First-principles data

formula	symmetry	system	method	computed band gap [eV]
Sb2Si2O7	C2/m	-	DD-r2SCANH	4.12
(110) CaPd2Sb surface	Pnma, no. 62	film thickness 7.8 Å	DFT-LDA	0.00
Ca4PdAg	P4/mcc	(101) surface, 9.5 Å film	HISS	0.00
TiVAl2	-	(100) film, about 8 Å thick ({110} on the underlying tetragonal axes)	HSE	0.00
CsSbSn	P63mc, no. 186	-	HSE	0.56
Al2CoCuRu2	P4/mmm, no. 123	-	optB86b-vdW	0.00
(110) CoFe3MnNi surface	P4mm, no. 99	film thickness 6.9 Å	HSE	0.00
Sc2Ti2Sn2O	I4/mmm	-	HSE	0.00